Hf2NbZn2 [C2/m] by r²SCAN → unscreened Drude plasma energy 3.39 eV, smallest principal value of unscreened ħω_p 2.77 eV, lowest volume plasmon energy E_p 17.39 eV, −ε′/ε″ (633 nm) 0.05, solar absorptance of an opaque sample 40 %, luminous transmittance of a 10 nm thick film 22 %
Cu2AgAu4 [Pbam] by r²SCAN → unscreened Drude plasma energy 7.05 eV, smallest principal value of unscreened ħω_p 6.38 eV, −ε′/ε″ (633 nm) 1.1, solar absorptance of an opaque sample 26 %, luminous transmittance of a 10 nm thick film 39 %, hyperbolic bandwidth 0.00 eV
YIn2F4 [I4/mmm] by r²SCAN → unscreened Drude plasma energy 4.65 eV, smallest principal value of unscreened ħω_p 0.04 eV, lowest volume plasmon energy E_p 4.78 eV, interband threshold energy E_ib 0.65 eV, width of the transparency window above the plasmon 4.83 eV, −ε′/ε″ (633 nm) 3.7
Pd2Ag2Ga7 [C2/m] by r²SCAN → unscreened Drude plasma energy 5.35 eV, smallest principal value of unscreened ħω_p 4.70 eV, lowest volume plasmon energy E_p 13.20 eV, −ε′/ε″ (633 nm) 0.49, solar absorptance of an opaque sample 28 %, luminous transmittance of a 10 nm thick film 14 %
Hf4SbAsP2 [P-6m2] by r²SCAN → unscreened Drude plasma energy 2.60 eV, smallest principal value of unscreened ħω_p 1.89 eV, lowest volume plasmon energy E_p 19.36 eV, solar absorptance of an opaque sample 47 %, luminous transmittance of a 10 nm thick film 29 %, hyperbolic bandwidth 0.00 eV
SrLaMnO4 [I4mm] by r2SCAN+U → unscreened Drude plasma energy 1.77 eV, smallest principal value of unscreened ħω_p 0.41 eV, lowest volume plasmon energy E_p 12.13 eV, interband threshold energy E_ib 0.42 eV, solar absorptance of an opaque sample 82 %, luminous transmittance of a 10 nm thick film 86 %
Sr3Ni4In2 [C2/m] by r²SCAN → unscreened Drude plasma energy 3.53 eV, smallest principal value of unscreened ħω_p 2.05 eV, lowest volume plasmon energy E_p 10.91 eV, −ε′/ε″ (633 nm) 0.29, solar absorptance of an opaque sample 42 %, luminous transmittance of a 10 nm thick film 35 %
YSc2Ru [Immm] by r²SCAN → unscreened Drude plasma energy 3.47 eV, smallest principal value of unscreened ħω_p 2.75 eV, lowest volume plasmon energy E_p 12.29 eV, solar absorptance of an opaque sample 46 %, luminous transmittance of a 10 nm thick film 27 %, hyperbolic bandwidth 0.00 eV
Hf2ZnSb [P2_1/m] by r²SCAN → unscreened Drude plasma energy 3.72 eV, smallest principal value of unscreened ħω_p 2.85 eV, lowest volume plasmon energy E_p 17.25 eV, solar absorptance of an opaque sample 50 %, luminous transmittance of a 10 nm thick film 28 %, hyperbolic bandwidth 0.00 eV
Ca4PdAu2 [R-3m] by r²SCAN → unscreened Drude plasma energy 3.50 eV, lowest volume plasmon energy E_p 4.02 eV, width of the transparency window above the plasmon 0.00 eV, −ε′/ε″ (633 nm) 0.64, solar absorptance of an opaque sample 34 %, luminous transmittance of a 10 nm thick film 44 %
Ba2AgZn2 [Amm2] by r²SCAN → unscreened Drude plasma energy 3.88 eV, smallest principal value of unscreened ħω_p 3.47 eV, lowest volume plasmon energy E_p 8.08 eV, −ε′/ε″ (633 nm) 0.46, solar absorptance of an opaque sample 35 %, luminous transmittance of a 10 nm thick film 35 %
NiAgAs2 [P-3m1] by r²SCAN → unscreened Drude plasma energy 5.33 eV, smallest principal value of unscreened ħω_p 4.05 eV, lowest volume plasmon energy E_p 17.12 eV, −ε′/ε″ (633 nm) 0.23, solar absorptance of an opaque sample 39 %, luminous transmittance of a 10 nm thick film 20 %
Ca2Ni3 [Immm] by r²SCAN → unscreened Drude plasma energy 3.37 eV, smallest principal value of unscreened ħω_p 2.61 eV, lowest volume plasmon energy E_p 6.55 eV, −ε′/ε″ (633 nm) 0.08, solar absorptance of an opaque sample 44 %, luminous transmittance of a 10 nm thick film 30 %
Cu15Zn4Si [P4/mmm] by r²SCAN → unscreened Drude plasma energy 7.55 eV, smallest principal value of unscreened ħω_p 7.15 eV, lowest volume plasmon energy E_p 12.69 eV, −ε′/ε″ (633 nm) 2.5, solar absorptance of an opaque sample 19 %, luminous transmittance of a 10 nm thick film 44 %
Ag5Al4 [P-1] by r²SCAN → unscreened Drude plasma energy 6.03 eV, smallest principal value of unscreened ħω_p 5.79 eV, lowest volume plasmon energy E_p 11.73 eV, −ε′/ε″ (633 nm) 0.49, solar absorptance of an opaque sample 29 %, luminous transmittance of a 10 nm thick film 14 %
Y2ScIrGa3Ge2 [Amm2] by r²SCAN → unscreened Drude plasma energy 2.86 eV, smallest principal value of unscreened ħω_p 2.66 eV, lowest volume plasmon energy E_p 15.39 eV, solar absorptance of an opaque sample 51 %, luminous transmittance of a 10 nm thick film 20 %, hyperbolic bandwidth 0.00 eV